Calculated properties

uncovered (110) face of molybdenum, surface Mo atom (bonded to 10 Mo, and to N and Al of the adsorbate; 0.1 Å above the adsorbate-free surface's top heavy atom; one of 3 alike) beside intact adsorbed Al(NMe2)3, surface concentration Γ = 0.89 nm⁻²; r2SCAN+rVV10; shortest bond length Mo-Mo: 2.70 Å; longest bond length Mo-Mo: 3.24 Å; bond length Mo-N (to the adsorbate): 2.39 Å; bond length Mo-Al (to the adsorbate): 2.74 Å
H-terminated Si0.5Ge0.5(100)-(2×1) with one H per dimer atom, etch step H2O2(g) → H2O (near the surface, with no covalent bond to it) + O (on a further Ge and a further Si), with the surface's Ge-Si parted (the first reaction of H2O2 near the Si-Ge dimer bond of (*GeH)(*Si)2SiH), near the site: one Ge that starts bonded to H at 1.54, Si at 2.40, Si at 2.46 and Ge at 2.44 Å, 1.22 nm² cell; r2SCAN+rVV10 (remark: one random arrangement of the alloy); O-O distance at the transition state (a bond that the reaction breaks): 1.71 Å; lower bound on the transition state's imaginary frequency: 370 cm-1
ordered Ga0.25Al0.75P [P-43m], Mg_i, chemically ordered alloy; r2SCAN with HSE06 band edges (remark: a further charge may be stable; a lower state may be missing); highest stable charge: 2 e; lowest stable charge: 0.00 e
Hf-site Al near the a-HfO2/a-Al2O3 interface, a-HfO2 side, 5.5 Å from interface 2, site with 6 O nearest neighbors; TASK (remark: one site in one model; the glass itself may hold the carrier; involves a charge at which the stack's own anions bond to each other; the same calculation in HSE06 missed its lab check); transition level above valence band of amorphous HfO2 (+1/-1): 0.19 eV
amorphous gallium tin zinc oxide (Ga:Sn:Zn = 1:2:4 in atomic ratio) with interstitial hydrogen, charge +1, hydroxyl configuration, O coordinated to Zn at 2.02 Å and Sn at 2.07 Å, second-nearest O to H at 1.71 Å; DFT (r2SCAN) (remark: a learned potential made the glass; this method's wavenumbers just missed their lab check); harmonic O-H stretch wavenumber: 3394 cm-1; O-H bond length: 0.979 Å; Bader charge of H: 0.60 e
the gas-phase dissociative electron attachment e⁻ + YCp2(SH) → YCp2 + SH⁻; B2GP-PLYP-D3(BJ)//ωB97X-D3(BJ) (remark: not checked against measurements); thermochemical threshold energy at 0 K: 2.16 eV
elementary step SiHBr2* + * → SiHBr* + Br* on tetragonal WSi2(112) with Si termination; RPBE//rev-vdW-DF2 (remark: no saddle, as the path falls straight to the products); energy of the proposed path's top above the adsorbed reactant: 0.34 eV
adsorbed GeH4 on bare Ti(0001), coverage 0.84 per nm², reacted: split into GeH (on Ti) and 3 × H (on Ti), 3 Ge-H bonds opened; r2SCAN+rVV10 (remark: the slab's magnetism is unchecked; the slab's magnetism is probably much exaggerated); shortest bond from adsorbate Ge to surface Ti: 2.56 Å; shortest bond from adsorbate H to surface Ti: 1.96 Å
C [Fd-3m], Se on C's site, charge +1, spin 1/2, about Cs symmetry, nucleus: C with 4 C at 1.52 to 1.56 Å, 2.46 Å from the atom with the most spin; r2SCAN on HSE06 geometries; net spin on the atom (in its Voronoi cell): 0.022 electrons
O-deficient antipolar orthorhombic (Pbca) ZrO2 with 3.12% of the O sites vacant, uncompensated, in-plane lattice fixed to that of the (001)-oriented polar phase under 0% biaxial strain, own lowest-energy orientation, Zr32O62 supercell; DFT-LDA (remark: not checked against measurements); energy relative to the polar Pca21 film: -15.8 meV per formula unit
diniobium nitride (Nb2N) [P-31m], C_i, another low-energy site, C takes the site of one N and kicks it out, C with 6 Nb neighbors and 0.03 Å from the nearest ideal N site, host N off-lattice; DFT (r2SCAN); shortest C-Nb distance: 2.18 Å
HfZrO4 [Pc], C on O's site next to interstitial H, on the O site with 2 Hf + 2 Zr neighbours at a mean 2.19 Å, net spin 1 μB at charge -2 and 0 μB at charge -3, in a metastable form at charge -2; DFT (r2SCAN) (remark: one charge is never the lowest (negative U); the host also self-traps holes; such barriers missed their lab check, and real ones can be far lower); Marcus capture barrier (hole capture at charge -3): 0.50 eV